DFT results

Mo2 S4 Se2 W1 (space group P3m1); HSE06; calculated E<sub>g</sub>^dir 0.98 eV; calculated E<sub>g</sub>^SOC 0.68 eV; calculated minimum direct band gap with spin-orbit coupling 0.68 eV
Co1 Ga2 Sc5 (space group Pbam); r2SCAN; DOS at the Fermi level 0.44 per eV per atom
C24H32FeN8O4 (space group P-1); r2SCAN+rVV10; elastic tensor component C<sub>11</sub> 47.8 GPa; elastic tensor component C<sub>12</sub> 5.1 GPa; elastic tensor component C<sub>13</sub> 38.0 GPa; elastic tensor component C<sub>22</sub> 25.5 GPa; elastic tensor component C<sub>23</sub> 3.4 GPa; elastic tensor component C<sub>33</sub> 59.1 GPa
Cu1 La1 Si3 Sr1 (space group Fmmm); r2SCAN; zz component of the Sr electric-field-gradient tensor in its principal axis system -0.50 ×10²¹ V/m²; EFG asymmetry parameter η at the Sr site 0.25; Sr NQCC (absolute value) 3.67 MHz; highest ν<sub>NQR</sub>(Sr) 0.609 MHz; zz component of the La electric-field-gradient tensor in its principal axis system 1.63 ×10²¹ V/m²; EFG asymmetry parameter η at the La site 0.09
F1 S1 Sr1 (space group Cmce); r2SCAN shifted to the HSE06 gap; static refractive index n(0) 1.92; electronic part of the relative permittivity (ε<sub>el</sub>) 3.70; n(589 nm) 1.98; optical anisotropy Δn in the long-wavelength limit 0.206; birefringence Δn at 589 nm 0.241; Abbe number (ν<sub>d</sub>) 24
Cr8 In1 Ta3 (space group P3m1); r2SCAN; reflectivity at 450 nm 61 %; reflectivity at 550 nm 61 %; reflectivity at 633 nm 59 %; reflectivity at 650 nm 59 %
B1 F3 O1 Sr1 (space group P2<sub>1</sub>/c); r2SCAN; m<sub>h</sub>* (20° from a*) 5.6 mₑ; hole effective mass at 20° from the c axis 9.3 mₑ; effective hole mass parallel to b 20 mₑ
AgCu2SiS4 (space group I-42m); r2SCAN (remark: metallic, and in good metals electrons carry most of the heat); electronic heat conductivity λ<sub>e</sub> at 300 K by the Wiedemann–Franz–Lorenz law 7.9 W/m·K; Pugh's ductility index (B/G) 3.41; longitudinal acoustic velocity 5.04 km s⁻¹; shear wave velocity 2.31 km s⁻¹; v<sub>m</sub> 2.61 km s⁻¹; Debye temperature (Θ<sub>D</sub>) 293 K; amorphous limit of the lattice thermal conductivity 0.76 W/m·K
Bi3 S2 Te2 (space group C2/m); r2SCAN+rVV10; density 6.99 g/cm³
Bi1 P14 Zn1 (space group Pnma); r2SCAN; Bi NQCC (absolute value) 644 MHz; highest ν<sub>NQR</sub>(Bi) 107 MHz
Ca3AgZn (space group P21/m); r2SCAN; VLT (10 nm film) 52 %; width of the hyperbolic frequency range 0.00 eV; average interband ε₂ between 800 and 2500 nm 36
As3 Ca2 Cu1 Pt4 (space group P-4m2); r2SCAN; Pt 5d PDOS per atom integrated over occupied states 9.0; centroid of the occupied Pt 5d PDOS (E<sub>F</sub> = 0) -3.78 eV; Cu 3d PDOS per atom integrated over occupied states 9.8; centroid of the occupied Cu 3d PDOS (E<sub>F</sub> = 0) -2.66 eV; As 4s PDOS per atom integrated over occupied states 1.7; centroid of the occupied As 4s PDOS (E<sub>F</sub> = 0) -12.20 eV